Simulation summary

compound, symmetry, system, method, remark, result
Pt-Ni-Au-Zn compound PtNi3AuZn3, P-4m2, -0.8% biaxial strain parallel to (100), DFT-PBE, -, E_strain 0.925 meV/atom; average in-plane stress (tensile positive) -1.402 GPa
Ti-W-Ru-Al compound TiWRuAl2, I4mm, "+2% [100] uniaxial strain, lateral dimensions fixed", DFT-r2SCAN, doubtful, E_strain 4.011 meV/atom
orthorhombic LaTaO4, -, "biaxially strained by +3% in the (001) plane, cell otherwise fixed", DFT-PBE, -, E_strain 20.21 meV/atom; average in-plane stress (tensile positive) 7.386 GPa
Cu-Pt compound CuPt7, Fm-3m, uniaxial strain ε = +0.5% along [110], GFN1-xTB (tight binding), -, E_strain 0.024 meV/atom; uniaxial stress σ (positive in tension) 0.111 GPa
ordered Ge0.75Si0.25, P-4m2, uniaxial strain ε = +0.75% along [100], GFN1-xTB (tight binding), -, E_strain 0.402 meV/atom; uniaxial stress σ (positive in tension) 0.724 GPa
AlGaAs2, P-4m2, "+1.6% biaxial strain in the (001) plane, other dimensions held", DFT-PBE, -, E_strain 5.337 meV/atom; average in-plane stress (tensile positive) 2.176 GPa
ordered Si0.5Ge0.5, P-6m2, -0.8% biaxial strain parallel to (0001), GFN1-xTB (tight binding), -, E_strain 1.541 meV/atom; average in-plane stress (tensile positive) -1.345 GPa
Cd2Hg3Se2Te3, Imm2, "+3% biaxial strain in the (001) plane, other dimensions held", DFT-PBEsol, -, E_strain 15.67 meV/atom; average in-plane stress (tensile positive) 2.523 GPa
tin tungsten oxide SnWO5, Pm, uniaxial strain ε = -2.4% along [100], DFT-PBE, -, E_strain 4.208 meV/atom; uniaxial stress σ (positive in tension) -4.227 GPa
zinc-blende GaAs, F-43m, -1.5% uniaxial strain along [111], PBE+D3(BJ), -, E_strain 1.958 meV/atom; uniaxial stress σ (positive in tension) -1.851 GPa
GeSb2S4, -, "freestanding sheet, biaxial strain ε_∥ = +0.5%", rev-vdW-DF2, -, E_strain 0.292 meV/atom; mean in-plane 2D stress (positive = tensile) 0.618 N/m
lead oxide PbO, -, "freestanding sheet, +1.5% in-plane uniaxial strain perpendicular to the shortest lattice vector", DFT-PBEsol, -, E_strain -0.060 meV/atom; 2D uniaxial stress σ (positive in tension) -0.042 N/m